formula, symmetry, system, functional, result
Al-Co-Ni compound AlCo₂Ni, #11, -, vdW-DF, total magnetic moment per atom 0.65 μ_B/atom
As₂GaIn₃Sb₂, #160, [112̄0] axis strained uniaxially by +1%, GGA-PBE, E_strain 0.513 meV per atom; uniaxial tensile stress (negative in compression) 0.575 GPa